Computed values

r2SCAN+rVV10 predicts that the band of the antisymmetric stretch of H bonded to B and Si (mixed with the symmetric stretch of H bonded to B and Si; one mode per cell) at the reacting site after the step B2H6(g) → BH3* + BH3(g) (at the two atoms of one dimer (bare Si and bare Si)) on otherwise H-covered Si(001)-2×1 (2.4 nm² cell) (remark: the product may have lower forms) has a harmonic wavenumber of 1258 cm-1 and a harmonic wavenumber with D in place of H of 893 cm-1.